DFT results

r2SCAN+SOC predicts that NiTi2S4 in C2/m has a MAE density of 0.034 MJ/m³ and a magnetic anisotropy energy (MAE) of 0.024 meV per magnetic atom.
r2SCAN+SOC predicts that TiFe2Pt8 in C2/m has a MAE density of 1.30 MJ/m³, a magnetic anisotropy energy (MAE) of 0.66 meV per magnetic atom, a μ₀H_a of 5.8 T, a hardness parameter κ of 2.28 and an upper limit of the energy product of 62 kJ/m³.
r2SCAN+SOC predicts that FeCo6Ni5 in Immm has a MAE density of 0.77 MJ/m³, a magnetic anisotropy energy (MAE) of 0.051 meV per magnetic atom, a μ₀H_a of 1.2 T, a hardness parameter κ of 0.62 and an upper limit of the energy product of 497 kJ/m³.
r2SCAN+SOC predicts that CsMnInTe3 in C2/c has a MAE density of 0.00 MJ/m³ and a magnetic anisotropy energy (MAE) of 0.00 meV per magnetic atom.
r2SCAN+SOC predicts that MnRuIrGe in F-43m has a MAE density of -0.79 MJ/m³ and a magnetic anisotropy energy (MAE) of -0.27 meV per magnetic atom.
r2SCAN+SOC predicts that CoPd2Pt9 in P4/mmm has a MAE density of -0.31 MJ/m³ and a magnetic anisotropy energy (MAE) of -0.35 meV per magnetic atom.
r2SCAN+SOC gives Fe8Sn in I4/mmm a MAE density of -0.63 MJ/m³ and a magnetic anisotropy energy (MAE) of -0.057 meV per magnetic atom.
r2SCAN+SOC gives MnZnAl2 in I4/mmm a MAE density of -0.41 MJ/m³ and a magnetic anisotropy energy (MAE) of -0.14 meV per magnetic atom.
r2SCAN+SOC predicts that Pt2VGa in P4/mmm has a MAE density of -2.03 MJ/m³ and a magnetic anisotropy energy (MAE) of -0.74 meV per magnetic atom.
r2SCAN+SOC predicts that Fr2MnCl6 in Fm-3m has a MAE density of 0.0041 MJ/m³ and a magnetic anisotropy energy (MAE) of 0.0070 meV per magnetic atom.
r2SCAN+SOC predicts that CrPd2 in Immm has a MAE density of 1.36 MJ/m³ and a magnetic anisotropy energy (MAE) of 0.38 meV per magnetic atom.
r2SCAN+SOC gives Ta4FeRh in P4/mcc a MAE density of -8.75 MJ/m³ and a magnetic anisotropy energy (MAE) of -5.3 meV per magnetic atom.
r2SCAN+SOC gives NiAs-type FeN a MAE density of -1.52 MJ/m³ and a magnetic anisotropy energy (MAE) of -0.16 meV per magnetic atom.
r2SCAN+SOC gives MnRh3S4 in P-43m a MAE density of -0.83 MJ/m³ and a magnetic anisotropy energy (MAE) of -0.80 meV per magnetic atom.
r2SCAN+SOC gives VMnAlB2 in Amm2 a MAE density of 0.28 MJ/m³ and a magnetic anisotropy energy (MAE) of 0.087 meV per magnetic atom.
r2SCAN+SOC gives GdScO3 in R-3 a MAE density of 0.21 MJ/m³ and a magnetic anisotropy energy (MAE) of 0.087 meV per magnetic atom.
r2SCAN+SOC predicts that orthorhombic RbFeO2 has a MAE density of 0.0054 MJ/m³ and a magnetic anisotropy energy (MAE) of 0.0023 meV per magnetic atom.
r2SCAN+SOC predicts that Ni8Al in I4/mmm has a MAE density of -0.36 MJ/m³ and a magnetic anisotropy energy (MAE) of -0.027 meV per magnetic atom.
r2SCAN+SOC gives MgMn2Ni9 in P4/mmm a MAE density of -0.14 MJ/m³ and a magnetic anisotropy energy (MAE) of -0.012 meV per magnetic atom.
r2SCAN+SOC gives CrFe3Ni12 in P4/mmm a MAE density of 0.098 MJ/m³, a magnetic anisotropy energy (MAE) of 0.0067 meV per magnetic atom, a μ₀H_a of 0.18 T, a hardness parameter κ of 0.26 and an upper limit of the energy product of 170 kJ/m³.
r2SCAN+SOC predicts that Fe3Ni12Al in P4/mmm has a MAE density of -0.10 MJ/m³ and a magnetic anisotropy energy (MAE) of -0.0079 meV per magnetic atom.
r2SCAN+SOC gives YMnCoSi2 in I-4m2 a MAE density of -0.21 MJ/m³ and a magnetic anisotropy energy (MAE) of -0.051 meV per magnetic atom.
r2SCAN+SOC gives VFeIrPt in Pmmm a MAE density of 3.55 MJ/m³, a magnetic anisotropy energy (MAE) of 0.61 meV per magnetic atom, a μ₀H_a of 25 T, a hardness parameter κ of 5.82 and an upper limit of the energy product of 26 kJ/m³.
r2SCAN+SOC gives NiPt2Au in R-3m a MAE density of 2.94 MJ/m³ and a μ₀H_a of 23 T.
r2SCAN+SOC predicts that Fe2Ni8Rh in C2/m has a MAE density of 0.20 MJ/m³, a magnetic anisotropy energy (MAE) of 0.016 meV per magnetic atom, a μ₀H_a of 0.43 T, a hardness parameter κ of 0.42 and an upper limit of the energy product of 263 kJ/m³.
r2SCAN+SOC predicts that CoNi6Pd in P4/mmm has a MAE density of -0.74 MJ/m³ and a magnetic anisotropy energy (MAE) of -0.059 meV per magnetic atom.
r2SCAN+SOC gives Ni7Pd3 in C2/m a MAE density of 0.15 MJ/m³, a magnetic anisotropy energy (MAE) of 0.016 meV per magnetic atom, a μ₀H_a of 0.56 T and a hardness parameter κ of 0.65.
r2SCAN+SOC predicts that Sc5CoNi4 in P4/mmm has a MAE density of -0.026 MJ/m³ and a magnetic anisotropy energy (MAE) of -0.025 meV per magnetic atom.
r2SCAN+SOC gives V2MoSiO6 in P1 a MAE density of 0.31 MJ/m³, a magnetic anisotropy energy (MAE) of 0.064 meV per magnetic atom, a μ₀H_a of 3.3 T, a hardness parameter κ of 2.67 and an upper limit of the energy product of 11 kJ/m³.
r2SCAN+SOC gives NiRuPt2 in Pmmm a MAE density of 2.67 MJ/m³ and a magnetic anisotropy energy (MAE) of 0.46 meV per magnetic atom.
r2SCAN+SOC gives C12H18MnO14S2 in P-1 a MAE density of 0.0031 MJ/m³ and a magnetic anisotropy energy (MAE) of 0.0088 meV per magnetic atom.
r2SCAN+SOC predicts that HfVSe4 in C2/m has a MAE density of 0.28 MJ/m³ and a magnetic anisotropy energy (MAE) of 0.24 meV per magnetic atom.